First-principles data

| Crystal | Symmetry | Case | Method | Remark | Result |
|---|---|---|---|---|---|
| amorphous TiO2 surface bearing 4.1 OH groups per nm² | - | reaction O-[C5H13O2Si]* + MoO2Cl2 → O-MoOCl2(O[C5H13O2Si])* at a full inhibitor layer of trimethoxy(propyl)silane (bound by Si(nPr)(OMe)3 + H* → SiC5H13O2* + CH4O; 2.0 per nm²), less one molecule per cell,, lateral cell area 1.46 nm², under 10 Pa of gas | transition-state theory on ωB97M-V//r2SCAN+rVV10 | not checked against measurements; from a constrained structure, not a true saddle; one patch of a glass that a learned potential made; with estimated vibrations | lg(k/s⁻¹) for the reaction starting from the adsorbed state, 400 °C 4.7 |
| dissociative electron attachment to gas-phase PdCl2 yielding PdCl⁻ + Cl | - | - | r2SCAN-D4//ωB97X-D3(BJ) | not checked against measurements | thermochemical threshold at 0 K 0.74 eV |
| excess Ru atom in non-crystalline HfO2 | - | total charge +3, E_F halfway between the band edges, sample mean over cells with the metal at each cell's lowest-energy site | HSE06 on r2SCAN geometries | not checked against measurements; a learned potential made the glass | solution energy relative to an isolated Ru atom -2.83 eV |
| polar o-ZrO2 co-doped on the cation sublattice with La (6.25%) and Ta (6.25%) | - | fully relaxed, single Zr28La2Ta2O64 SQS | r²SCAN | not checked against measurements | B_H 191 GPa; shear modulus (Voigt–Reuss–Hill average) 97 GPa |
| wurtzite AlN with Zn on 25% of the cation sites and Ta on 12.5% of the cation sites | - | stress-free, one quasi-random Al30Zn12Ta6N48 cell, lowest unconstrained path found for polarization reversal in 48 formula units | r²SCAN | not checked against measurements | energy barrier for polarization reversal 67.5 meV per formula unit |
| wurtzite GaN | P63mc | Ti_Ga, charge 0, spin 1/2, about Cs symmetry, nucleus: Ga with 4 N at 1.94 to 1.95 Å, 3.2 Å from the atom with the most spin, mean of 2 alike | DD-PBE0 on HSE06 geometries | the sign means little, as η is near 1 | ⁶⁹Ga nuclear quadrupole coupling eQV_zz/h 2.84 MHz |
| diamond cubic Si | Fd-3m | Ga_Si-F_i, charge state 0 | r²SCAN | such values missed their lab check; one k-point can split like atoms by about 0.3 eV; the frozen core may make Si's shifts 10 to 20% too large | initial-state Si 2p core-level shift ΔE_B with respect to the perfect crystal for the atom at 2.5 Å from the defect centre -0.40 eV; Si 2p binding energy shift from the defect-free crystal in the initial-state approximation, for one atom 2.6 Å from the defect centre (lower value of 2 site types at this distance) -0.39 eV; initial-state chemical shift of the silicon 2p binding energy, referenced to the perfect lattice, for the atom with the higher value of 2 distinct kinds lying 2.6 Å from the centre of the defect 0.88 eV; initial-state Si 2p core-level shift ΔE_B with respect to the perfect crystal for the atom at 2.7 Å from the defect centre -0.37 eV; initial-state Si 2p core-level shift ΔE_B with respect to the perfect crystal for the atom at 3.7 Å from the defect centre 0.01 eV; initial-state ΔE_B(Si 2p) w.r.t. perfect crystal (avg. of 2 atoms at r = 3.8 Å from defect center, lower-valued of 2 site types at this r) -0.04 eV |
| OH-terminated α-cristobalite SiO2(101) bearing 4.9 single Si–OH groups per square nanometer | - | C atom (bonded to H, 2 C and Sc; C-C 1.42 to 1.43 Å, C-Sc 2.43 Å) of intact adsorbed ScCp3, surface concentration Γ = 0.61 nm⁻² | r2SCAN ΔSCF on r2SCAN+rVV10 geometries | its lab check passed, but had no case like this; partly dissociated, with a bond stretched by over 18% | C 1s core ionization energy (relative to the vacuum level of the surface with no adsorbate, calibrated using one experimental peak) 288.45 eV |
| gas-phase reaction WCl5 + Si(OH)(OSiH3)3 → W(OH)Cl4 + SiCl(OSiH3)3 | - | second reactant: a molecular model of a lone silanol; surface modeled: silica | transition-state theory with Eckart tunneling on PW6B95-D3(BJ)//ωB97X-D3(BJ) | not checked against measurements; strong spin-orbit coupling is left out | log10 rate constant (cm3 molecule-1 s-1, 100 °C, high-P limit) -21.1; log10 rate constant (cm3 molecule-1 s-1, 200 °C, high-P limit) -20.3; log10 rate constant (cm3 molecule-1 s-1, 300 °C, high-P limit) -19.8; log10 rate constant (cm3 molecule-1 s-1, 400 °C, high-P limit) -19.3 |
| amorphous Si3N4 with 4.3 NH2 and 4.3 NH per nm² | - | tricarbonyl(2,3-dimethylbutadiene)ruthenium adsorbed on a full inhibitor layer of acetic acid (bound by AcOH + NH2* → C2H3O2* + NH3; 4.3 per nm²), less one molecule per cell,, 1.16 nm² cell | r2SCAN+rVV10 | one patch of a glass that a learned potential made; the slab has a lower form | closest O···Si contact, O of the molecule to Si of the surface 3.02 Å; Ru height of the precursor above the pristine layer's top heavy atom 1.3 Å; sum of the Bader net atomic charges over the adsorbed molecule -0.01 e |
| one-third dissociated H2S monolayer on zinc-blende ZnS(110) (one molecule per surface Zn, fragments SH and H) | - | band of the S-H stretch of SH2 bonded to Zn (the 4th highest in wavenumber of 6 such; one mode per cell), cell area 1.2 nm² | rev-vdW-DF2 | - | band position (harmonic approximation) 2220 1/cm |
| m-ZrO2 (011) slab in vacuum (P21/c, 8 cation layers) | - | O → 2 Cl substitution, 1 per 38 Å² on each side | r2SCAN+rVV10 | not checked against measurements | d_1,2 (cation layers numbered from the surface, mean of both surfaces) 1.487 Å; d_2,3 (cation layers numbered from the surface, mean of both surfaces) 2.163 Å; d_3,4 (cation layers numbered from the surface, mean of both surfaces) 1.549 Å; d_4,5 (cation layers numbered from the surface, mean of both surfaces) 2.162 Å |
| rutile SnO2 | P42/mnm | F on O's site next to a vacancy of O, in the lowest form on its migration path | r²SCAN | the pair may not be bound; a rival form or path lies close; not checked against measurements | V_rel (q = +3, E_F = VBM) 2.1 Å^3; Ω_rel for q = +3 with E_F at the conduction-band minimum 27.8 Å^3 |
| Ag2Te2O7 | Imma | r2SCAN structure, axes a < c < b | r²SCAN | its Fermi surface is small, so slight doping could change this greatly; it has a gap, or nearly one, in some functional, so may be no metal | ⟨v_F⟩ 1.88 ×10⁵ m/s |
| gaseous BBr3(PMe3)⁻ | - | doublet, in loosely held pieces, anion of: tribromo(trimethylphosphine)boron | ωB97X-D3(BJ) | - | shortest d(B–Br) 1.968 Å; B-P internuclear distance 1.877 Å |
| gas-phase reaction ReBr → Re + Br | - | - | PBE0-D3(BJ) | a ground state's spin is unsure | r(Re-Br), leaving ligand, reactant geometry 2.319 Å; sum of Wiberg-Mayer bond orders to the leaving ligand 1.17; relaxed force constant of the bond that breaks 265 N/m; sum of Bader atomic charges over the leaving ligand in the reactant -0.39 e; electronic dissociation energy to unrelaxed fragments 262 kJ/mol |
| HMe-amd adsorbed on Al/Co-terminated CoAl(110) | - | HMe-amd: N,N'-dimethylacetamidine | detailed balance with unit sticking on optB88-vdW//rev-vdW-DF2 | the same calculation in rev-vdW-DF2 missed its lab check on binding energies | log10 of the thermal desorption rate constant k_des in s⁻¹ at 200 °C 1.7; log10 of the thermal desorption rate constant k_des in s⁻¹ at 300 °C 4.9; log10 of the thermal desorption rate constant k_des in s⁻¹ at 400 °C 7.1 |
| reaction Rh(cod)(Cp)* → Rh(Cp)* + cod* on Rh(111) precovered with 5.7 NH per nm² | - | 1.57 nm² cell, cod: 1,5-cyclooctadiene | harmonic transition-state theory on RPBE//rev-vdW-DF2 | DFT didn't follow the whole path; may be too fast, as any rise to the separated fragments isn't counted | log10 γ (reaction probability per gas-phase collision with the surface, no blocking by the layer, 300 °C) -32.3 |
| bare monoclinic HfO2(-111) | - | C atom (bonded to 3 H and N; one of 5 alike) of intact adsorbed HfCp(NMe2)3, coverage 0.76 per nm² | r2SCAN on r2SCAN+rVV10 geometries | - | net Bader charge of the carbon atom in the ground state 0.42 e; QTAIM charge of C in the presence of the core hole, including the hole's charge -0.74 e; gain in QTAIM electron population of the adsorbate due to the core hole (exaggerates the charge transfer) 0.14; peak-to-peak variation of the initial-state carbon 1s shift among like atoms 0.18 eV |
| hydrolytic cleavage of the gallium–phosphorus bond of the GaP model compound Ga(OH)2(H2O)-PH2 by H2O in an aqueous medium | - | 1 further explicit water, in pure water, hydrolysis | B3LYP-D4/C-PCM | this method missed its lab check; the metal has fewer neighbors than in many solids, so may react far more easily than its film; the metal may hold too few waters; ωB97M-V's barriers on metals are below measured ones | free energy rise between the two structures that determine the ωB97M-V barrier (25 °C) 57.7 kJ/mol |
| single Re adatom on a free-standing pristine 1H-MoSe2 monolayer | - | - | RPBE on r2SCAN+rVV10 geometries | not checked against measurements | out-of-plane migration barrier through the layer, starting at the deepest site 0.90 eV |
| polar orthorhombic (Pca21) Hf0.5Zr0.5O2 with Gd on 3.12% of the cation sites and F on 1.56% of the anion sites | - | stress-free, one quasi-random Zr16Hf15GdO63F cell, lowest unconstrained path found for polarization reversal in 32 formula units | HSE06 on r2SCAN+rVV10 geometries | 4f levels left out | calculated bandgap energy (at the transition state) 5.75 eV |
| B/P co-doped amorphous silica (3 B and 2 P per 14 Si, Si28B6P4O75 supercell) | - | reaction P-O + H2O → P-OH + H-O of one molecule with one P-O bond, product structure for a typical bond of length 1.57 Å, where the P under attack has 4 O neighbors and the departing O has 1 P and 1 Si, at 127° to the bond | r2SCAN+rVV10 | the glass is a bond-switching model | internuclear distance r between the attacked phosphorus and the leaving oxygen 3.31 Å; d(P–O) between the attacked atom and the O from the molecule 1.56 Å; separation between the incoming molecule's O and the transferred H 3.96 Å; r(leaving O···transferred H) 0.98 Å |
| aqueous cleavage of the Si-N bond of Si(NH2)3-NH2 (a cluster model of silicon nitride) by acetic acid | - | 3 additional explicit H₂O, etchant at 1 mol L⁻¹, associative reaction path | r2SCAN-D4/SMD//B3LYP-D4 | this method missed its lab check; ωB97M-V's Si-N barriers are far below those from measured etch rates | effective activation Gibbs energy at 25 °C (maximum rise above the lowest preceding minimum, reactants included) 22.3 kJ/mol; decadic logarithm of the Eyring–Polanyi rate per bond in s⁻¹ at 25 °C with etchant at 1 mol dm⁻³ 8.9 |